First-principles data

| compound | space group | case | method | remark | result | expt. |
|---|---|---|---|---|---|---|
| HfRh3 | Pm-3m | (111) surface, 4.5 Å film | PBEsol | - | DOS within ~0.2 eV of E$_{F}$ 1.141 states/eV per atom | - |
| body-centered cubic niobium | - | vanadium on a lattice site, 1 out of 32 | r²SCAN | - | DOS within ~0.4 eV of E$_{F}$ 1.392 states/eV per atom | - |
| (11-20)-oriented Cu$_{3}$Ag$_{2}$Cl$_{4}$Br surface | No. 160 | 3.9 Å thick film | LDA | - | theoretical E$_{gap}$ 1.05 eV | - |
| (0001)-oriented alpha-gallium(III) oxide surface | No. 167 | 4.5 Å thick film | PBE | - | EA 3.65 eV | Ga2O3 (C2/m): electron affinity 4 eV (approximate) |
| (001)-oriented Al$_{2}$Ni surface | No. 71 | 4.0 Å thick film | PBE | - | DOS within ~0.2 eV of E$_{F}$ 0.771 states/eV per atom | - |
| Zr2NbMoC4 | C2/m | neutral Zr-on-Nb antisite, 32-atom cell, from the pure elements | r²SCAN | doubtful: it includes the strain energy of another functional's geometry | energy of formation -0.47 eV | - |
| AlB2-type LuB2 | P6/mmm | (11-20) surface, 11.3 Å film | PBEsol | - | specific surface energy 2.81 J m⁻² | - |
| CuAu-ordered In$_{0.5}$Ga$_{0.5}$Sb | - | neutral interstitial F, simulation box of 32 atoms | PBE | doubtful | total spin magnetic moment of the cell 0.000 Bohr magnetons; maximum site-projected spin moment 0.000 Bohr magnetons | - |
| rutile (titanium dioxide) | - | (100) surface, 11.5 Å thick film | r²SCAN | - | theoretical E$_{gap}$ 2.47 eV | bulk TiO2 (rutile, P42/mnm): band gap 3.0 eV (direct) |
| (100)-oriented PdCoGe$_{2}$ surface | No. 31 | 5.1 Å thick film | PBEsol | - | DOS within ~0.2 eV of E$_{F}$ 0.699 states/eV per atom | - |
| Pt$_{2}$Ti$_{2}$SiGe | No. 115 | Cu replacing Pt, 1 out of 8 | PBEsol | - | substitutional energy 2.54 eV | - |
| SnZnMgGeO6 | R3, no. 146 | - | PBEsol | - | theoretical density 5.878 g/cm^3; average nearest-neighbor distance 1.954 angstrom; length of lattice vector a 5.153 angstrom; lattice constant c 13.89 angstrom; average nearest-neighbor distance around Ge (CN = 6) 1.932 angstrom; average nearest-neighbor distance around Sn (CN = 6) 2.073 angstrom | - |